Computed values

Ag2CuNiF6 (P2_1/c) was studied in r2SCAN+U, where its modulus of elasticity in shear equals 25.3 GPa, its tensile modulus equals 68.9 GPa, its Poisson's ratio ν equals 0.36, its density equals 6.13 g/cm3, its hydrostatic bulk modulus equals 83.8 GPa and its universal anisotropy equals 0.33.
Ba2PdUO6 (C2/m) was studied in r2SCAN, where its number of electrons in occupied 5p states per Ba atom equals 5.9, its centroid of the occupied Ba 5p PDOS (E_VBM = 0) equals -11.73 eV, its number of electrons in occupied 4d states per Pd atom equals 8.5, its centroid of the occupied Pd 4d PDOS (E_VBM = 0) equals -1.77 eV, its number of electrons in occupied 6d states per U atom equals 1.8 and its centroid of the occupied U 6d PDOS (E_VBM = 0) equals -4.10 eV.